compound & system & method & remark & energy of solution per solute atom at the most favorable site with respect to gas-phase triplet O₂ [eV] \\
\hline
an extra O atom in amorphous Ti42C17N41 & in one cell, at the most stable site, with nearby atoms Ti 1.98, Ti 2.10, Ti 2.13, Ti 2.14 Å away, without zero-point energy & PBEsol on rescaled r2SCAN geometries & not checked against measurements; a most stable site has a host atom moved to another place, and a lower one may have been missed; a learned potential made the glass & -4.42 \\